First-principles data

Crystal & Space group & System & Functional & Remark & Result \\
\hline
4H-SiC & P6$_{3}$mc & As$_{\mathrm{Si}}$–C$_{\mathrm{i}}$ complex, ground-state structure at each charge state q & HSE & not checked against measurements & relaxation volume (charge 0) 13.7 Å³; slope of the formation energy with tensile biaxial strain in the (001) plane (charge 0) -472 meV/%; slope of the formation energy with tensile strain under uniaxial stress along [100] (charge 0, minimum over orientations) -262 meV/%; slope of the formation energy with tensile strain under uniaxial stress along [100] (charge 0, maximum over orientations) -35 meV/% \\
ZrO$_{2}$/SiO$_{2}$/Si(001) & - & O atom (bonded to 2 Si at 1.65 to 1.66 Å with an angle of 142°; 3.0 Å from the defect's centre; 0.1 Å into the Si from the Si/SiO2 interface at the channel's upper face) at interstitial H (charge 0; spin moment 1 μB; 1.3 Å into the amorphous SiO2 from the Si/SiO2 interface at the channel's upper face) in a stack & r2SCAN ΔSCF on HSE06 geometries & atoms' shifts narrowly missed their lab check; one small model of the interface; the mean of any spin-split line; includes this model's interface dipole & core-level O 1s binding-energy shift (relative to the mean line inside the amorphous SiO2 on the channel's upper face without the defect) -1.01 eV \\
bond cleavage in MoCl$_{5}$* forming MoCl$_{4}$* + Cl* on Si-terminated tetragonal MoSi$_{2}$(112) after preadsorption of 4.8 Cl atoms nm⁻² & - & lateral cell area: 1.24 nm² & harmonic transition-state theory on rev-vdW-DF2 & this method missed its lab check on clean surfaces' barriers; the surface itself rearranges; the layer rearranges into a higher form than its reference, and a lower one may exist; it may split as it lands; may be too fast, as any rise to the separated fragments isn't counted & log10 of the forward rate constant in s⁻¹ (200 °C) 7.0; log10 of the forward rate constant in s⁻¹ (300 °C) 8.0; log10 of the forward rate constant in s⁻¹ (400 °C) 8.8 \\
Si(100)-(2×1), with one Cl on each dimer atom & - & C atom (in C6H18AlN3; bonded to 3 H and N; C-N 1.44 Å; one of 4 alike) of reacted Al(NMe2)3 (turned into C6H18AlClN3 (with Cl from the slab, on Si)), coverage 0.85 per nm² & r2SCAN on r2SCAN+rVV10 geometries & other products may be lower & Bader charge of C (ground state) 0.45 e; Bader charge of C (with the core hole, counting its charge) -0.75 e; adsorbate's gain of Bader electrons with the core hole (which overstates the charge transfer) 0.12; range of the initial-state C 1s shifts over the like atoms (highest less lowest) 0.21 eV \\
Mg-W co-doped m-ZrO$_{2}$ (P21/c), 3.12 cat% Mg and 3.12 cat% W & - & fully relaxed, single Zr$_{30}$MgWO$_{64}$ SQS & HSE06 on r2SCAN+rVV10 geometries & not checked against measurements & highest filled level relative to the polar Pca21 phase's (aligned at the anions) -0.03 eV; lowest empty level relative to the polar Pca21 phase's (aligned at the anions) -0.10 eV \\
Ti$_{2}$AlN & P6$_{3}$/mmc & MAX structure, stretched along [0001] with every other stress component held at zero & r²SCAN & - & lowest phonon frequency (over a small supercell's wavevectors without the translations, negative if imaginary, at 17.5% tensile strain) 1.63 THz \\
the reaction CH2CH2CO* → CHCH2CO* + H* on Ir(100) & - & - & harmonic transition-state theory on r2SCAN+rVV10//rev-vdW-DF2 & the same calculation in rev-vdW-DF2 missed its lab check on barriers & log10 of the forward rate constant in s⁻¹ (200 °C) 11.2; log10 of the forward rate constant in s⁻¹ (300 °C) 11.6; log10 of the forward rate constant in s⁻¹ (400 °C) 12.0; log10 of the backward rate constant in s⁻¹ (300 °C, per site at unit coverages) 7.1 \\
rock-salt PbSe & - & O$_{\mathrm{Se}}$ center, atoms exchanged with reservoirs of the pure elements & HSE & not checked against measurements & formation energy with Fermi level in mid gap -0.06 eV; most stable charge with Fermi level in mid gap 0.00 e; formation energy with Fermi level at valence band top (charge 0) -0.06 eV \\
BN & F-43m & C on B's site next to S on N's site, in its lowest form at each charge & r²SCAN & the pair may not be bound; not checked against measurements & lowest principal value of the elastic dipole (positive if it expands the crystal) (charge +2, Fermi level at the valence band top) 20.9 eV; middle principal value of the elastic dipole (positive if it expands the crystal) (charge +2, Fermi level at the valence band top) 21.2 eV; highest principal value of the elastic dipole (positive if it expands the crystal) (charge +2, Fermi level at the valence band top) 21.2 eV \\
amorphous organosilicate dielectric (SiCOH) containing one -CH3 group per silicon atom (simulated as Si$_{22}$C$_{22}$O$_{33}$H$_{66}$) & - & reaction Si-CH3 + H2S → Si-SH + CH4 of one molecule with one Si-CH3 bond, scission of one 1.85 Å bond chosen for its low-energy product, with 2 O and 2 C around the attacked silicon and 3 H and 1 Si around the leaving carbon, whose other bonds lie 111°, 111° and 112° from it & PBE0-D3(BJ) on r2SCAN+rVV10 geometries & not checked against measurements; the glass is a bond-switching model & energy of the molecule beside the bond before it reacts (relative to the free gas and the empty glass) -0.25 eV \\
HfSiO4 & I41/amd & La on Hf's site next to interstitial H, charge -1, spin 1/2, about C1 symmetry, nucleus: O with 1 Si at 1.64 Å and 2 Hf at 2.12 to 2.27 Å, 2.09 Å from the atom with the most spin & PBEsol on HSE06 geometries & this charge is never the stable one & isotropic ¹⁷O hyperfine coupling a -25.7 MHz; axial ¹⁷O hyperfine coupling b (A∥ = a + 2b) -10.6 MHz; quadrupole coupling eQVzz/h of ¹⁷O -2.45 MHz; net spin on the atom (in its Voronoi cell) 0.062 electrons \\
SiH3Cl adsorbed on Si-terminated PtSi(011) (axes b < a < c) precovered with 3.8 CH2CHCH2 per nm² & - & lateral cell area: 1.58 nm² & RPBE//rev-vdW-DF2 & the same calculation in rev-vdW-DF2 missed its lab check on clean surfaces & adsorption energy (negative if bound) 0.24 eV; change in adsorption energy from the clean surface (positive if weaker) 0.06 eV \\
an interstitial O2 molecule in amorphous In-Zn oxide (In:Zn = 1:3) & - & at a site beside a void where it rests at charge 0 as a triplet O2 molecule, with O bonded to Zn at 2.45 Å, In at 2.46 Å, and O bonded to Zn at 2.34 Å, Fermi level at the conduction band minimum, against O2 gas & r²SCAN & a learned potential made the glass; not checked against measurements, and a related check on crystals missed; without dispersion; one site in one model & formation energy (charge -1) 0.30 eV \\
added bromine atom in amorphous TaN & - & not ZPE-corrected, mean across cells & RPBE on rescaled r2SCAN geometries & not checked against measurements; a site's energy may be too low, if the glass itself settled; a most stable site has a host atom moved to another place, and a lower one may have been missed; a cell of the glass isn't fully settled; a learned potential made the glass & solution energy at the most stable site (per atom, from Br2 gas) 0.58 eV \\
the reactant complex of the gas-phase ligand exchange Si(CH3)2(OCH3)2 + Al(CH3)3 → Si(CH3)3(OCH3) + Al(CH3O)(CH3)2 & - & singlet & r2SCAN-D4//ωB97X-D3(BJ) & not checked against measurements & enthalpy at 298 K relative to the separated reactants -81.8 kJ/mol \\
amorphous Ta$_{2}$O$_{5}$ surface with OH at an areal density of 4.7 nm⁻² & - & Si atom (in ClH2Si; bonded to 2 H and Cl, and to O of the surface) of reacted SiH2Cl2 (split into ClH2Si (on O) and Cl (on Ta)), 0.79 nm⁻² coverage & r2SCAN ΔSCF on r2SCAN+rVV10 geometries & not checked against measurements; one small patch, and a learned potential made the glass; the surface is metastable, as it has a lower form; other products may be lower & core-level Si 2p3/2 binding-energy shift (relative to Si bonded to 2 H and 2 Cl in gaseous SiH2Cl2) -2.14 eV; initial-state part of the Si 2p3/2 shift (relative to Si bonded to 2 H and 2 Cl in gaseous SiH2Cl2) -1.07 eV; final-state (screening) part of the Si 2p3/2 shift (relative to Si bonded to 2 H and 2 Cl in gaseous SiH2Cl2) -1.07 eV \\